{"formula": "alpha-Al2O3", "case": "complex formed by an Y-for-Al substitution and the O self-interstitial (Y_Al–O_i), charge +1, spin 1/2, about C1 symmetry, nucleus: O with 1 O at 1.32 Å, 2 Al at 1.90 to 2.09 Å and 1 Y at 2.44 Å, 1.32 Å from the atom with the most spin", "xc": "HSE06 hybrid DFT", "smallest-magnitude principal value of the ¹⁷O hyperfine tensor [MHz]": 28.1, "¹⁷O principal hyperfine coupling constant (middle by magnitude) [MHz]": 31.0, "¹⁷O HFC principal value A_ii (greatest in magnitude) [MHz]": -134, "core-polarisation term of the isotropic ¹⁷O HFCC [MHz]": 43.0}